The Si adatom on the (0001) surface of elemental ruthenium in P6_3/mmc (unreconstructed, with the B step (close-packed, with a triangular microfacet), on the vicinal (01-19) surface with terraces 10.5 Å wide on average, between A and B steps in turn, one Si per 8.1 Å of step, with Si in the terrace's middle, in an fcc hollow, bonded to 3 Ru of the terrace) was studied in PBEsol, where its vertical distance above the unrelaxed terrace plane equals 1.76 Å and its closest Si-Ru contact equals 2.37 Å.
The Al solute atom at the (111) surface of cobalt metal in Fm-3m (unreconstructed, with the B step (close-packed, with a triangular microfacet), on the vicinal (332) surface with terraces 11.3 Å wide, one Al per 7.3 Å of step, with Al in place of a top-layer Co atom in the terrace's middle) was studied in PBEsol, where its vertical distance above the unrelaxed terrace plane equals 0.23 Å and its closest Al-Co contact equals 2.48 Å.